Calculated properties

Pb₂TiBiO₆ (#225) (external pressure of 4 GPa) was studied in PET-OMat-S (machine-learned potential), where its cell volume per atom equals 14.2 A^3/atom.
Within rev-vdW-DF2, NbPtS2Se2 (P3m1) (remark: without LO-TO splitting) is found to have a maximum zone-center phonon frequency (no LO-TO splitting) of 345 cm⁻¹.
Within MACE-MPA-0 (machine-learned potential), W3MoSi8 (P2/m) is found to have a ΔHf of -0.40 eV/atom.
Within HSE06, Li₂TaNbO₆ (#148) is found to have a calculated band gap of 4.30 eV.
NaNbS₂ (#194) (-3.6% biaxial (10-10) strain at constant perpendicular cell length) was studied in PBE, where its calculated band gap equals 0.70 eV.
Within r²SCAN, NaBiTi2O6 (R3) (+1.6% uniaxial strain along [0001], other dimensions held) (remark: without LO-TO splitting) is found to have a maximum zone-center phonon frequency (no LO-TO splitting) of 810 cm⁻¹.
LaAu (#221) was studied in r²SCAN+rVV10, where its ΔHf equals -0.84 eV/atom.
monoclinic yttrium niobate (under uniaxial strain of -2.4% in the [100] direction) was studied in PBEsol, where its first-shell O bond distance (max.) equals 1.945 Å and its average strain perpendicular to the loading direction equals 0.811 %.
Within SevenNet-l3i5 (machine-learned potential), Pb₂ZrNbO₆ (#99) (external pressure of 7.5 GPa) is found to have a cell volume per atom of 13.9 A^3/atom.
MoSTe (#164) ((0001) in-plane biaxial strain of +1.5%) was studied in PBE+D3(BJ), where its strain along the (0001) plane normal equals -0.606 %.
RuCoMnNi (#47) (in the unit cell of RuCoPdNi) was studied in r²SCAN, where its total magnetic moment per atom equals 2.10 μB/atom.
GaBO₂Se (#46) was studied in HSE06@PBE, where its calculated band gap equals 1.74 eV.
YCuTe₂ (#156) was studied in PBEsol, where its minimum optical phonon frequency ω_min at the Γ point (imaginary modes negative) equals 70.80 cm⁻¹.
Within PBE, RbAu₅ (#191) is found to have a ΔHf of -0.20 eV/atom.
Within PET-OMAD-S (machine-learned potential), K₂TaNbO₆ (#225) is found to have a polycrystalline shear modulus in the Voigt-Reuss-Hill approximation of 115.4 GPa, a Hill Young's modulus EH of 286.7 GPa, a single-crystal elastic constant C11 of 408.7 GPa, a single-crystal elastic constant C12 of 73.72 GPa, a single-crystal elastic constant C44 of 89.58 GPa and a ν_VRH of 0.242.
Within PBEsol, AuInO₂ (#166) is found to have a DOS near EF (about ±0.2 eV) of 0.174 states/eV per atom, a ⟨vF⟩ of 1.903 10⁵ m/s, a polycrystalline shear modulus in the Voigt-Reuss-Hill approximation of 34.13 GPa, a Hill Young's modulus EH of 94.47 GPa, a single-crystal elastic constant C11 of 172.3 GPa and a single-crystal elastic constant C12 of 81.71 GPa.